Calculated properties

| Crystal | Method | Remark | d_min(adatom–Te) at the lowest-energy adsorption site [Å] | Adatom height at the lowest-energy site, relative to the outermost atom of the clean surface [Å] | Bader charge at the most stable site [e] | Adatom local spin magnetic moment, magnitude, by Hirshfeld analysis at the energetically most favorable site [μ_B] |
|---|---|---|---|---|---|---|
| single V atom adsorbed on monolayer MoTe2 | r2SCAN+rVV10 | the program warned about an electronic state | 2.60 | 1.45 | 0.76 | 3.37 |